Simulation summary

Calculations on Ir₂CuAl in Fm3̄m with revTPSS yield a density of states within about 0.2 eV of the Fermi energy of 0.942 states/eV per atom and an average Fermi velocity of 3.842 10⁵ m/s. With SCAN+rVV10, we obtain for Ti2NiAu in P4mm (+1.2% biaxial strain in the (100) plane) a density of states within about 0.2 eV of the Fermi energy of 0.740 states/eV per atom and an average Fermi velocity of 2.940 10⁵ m/s. Measurements on unstrained Mn3Rh (cubic, Pm-3m) find an ordered moment of 3.5 μB (for Mn, 4.2 K). With PBEsol+SOC, we obtain for Mn₃Rh in Pm3̄m ((001)-plane biaxial strain: +0.75%) a density of states within about 0.2 eV of the Fermi energy of 1.447 states/eV per atom, a largest local spin magnetic moment μ_spin of 0.476 μ_B and a maximum absolute site-resolved orbital moment m_orb of 0.006 μ_B. Calculations on Ta₂VSi₆ in C222 with OFR2 yield a density of states within about 0.2 eV of the Fermi energy of 0.378 states/eV per atom. With rVV10, we obtain for Ru₂CuAl₆ in P3̄m1 a density of states within about 0.2 eV of the Fermi energy of 0.447 states/eV per atom. Calculations on Au₂AgZn in P4/mmm with DFT (LDA) yield a density of states within about 0.2 eV of the Fermi energy of 0.269 states/eV per atom and an average Fermi velocity of 11.10 10⁵ m/s. Calculations on PdCuAl₂ in Fm3̄m with AM05 yield a density of states within about 0.2 eV of the Fermi energy of 0.204 states/eV per atom and an average Fermi velocity of 11.98 10⁵ m/s. With AM05, we obtain for Ta4Mo3 in R-3m (on the lattice of V4Mo3) a density of states within about 0.2 eV of the Fermi energy of 0.478 states/eV per atom. As measured, unstrained Cu (Fm-3m) has a plasma energy of 8.88 eV (Drude fit to measured dielectric function). Calculations on fcc Cu ((110)-plane biaxial strain: +1.5%) with DFT-PBEsol yield a density of states within about 0.2 eV of the Fermi energy of 0.302 states/eV per atom, an average Fermi velocity of 10.81 10⁵ m/s, an intraband plasma frequency ωp (isotropic average) of 9.003 eV, a (ρλ)_avg over directions of 6.603 10⁻¹⁶ Ω m², a strain energy of 4.897 meV per atom and an average in-plane normal stress (+ tensile, − compressive) of 4.314 GPa. With DFT (LDA), we obtain for NiSi in Pmmn a density of states within about 0.2 eV of the Fermi energy of 0.223 states/eV per atom and an average Fermi velocity of 4.688 10⁵ m/s. Calculations on PdGe in R3̄m with DFT-PBEsol yield a density of states within about 0.2 eV of the Fermi energy of 0.407 states/eV per atom, an average Fermi velocity of 8.786 10⁵ m/s, an intraband plasma frequency ωp (isotropic average) of 7.348 eV, a free-carrier plasma energy in the ab plane of 7.531 eV, a c-axis Drude plasma frequency of 6.968 eV and a (ρλ)_avg over directions of 8.701 10⁻¹⁶ Ω m². Calculations on VN2S6 in R3 (+2.25% biaxial strain in the (0001) plane, other dimensions held) with r²SCAN+rVV10 yield a density of states within about 0.2 eV of the Fermi energy of 0.369 states/eV per atom.